Calculations on a (100) slab of Pd₂Mo (No. 63) (16.4 Å film) with r2SCAN+SOC yield a work function Φ of 5.0 eV.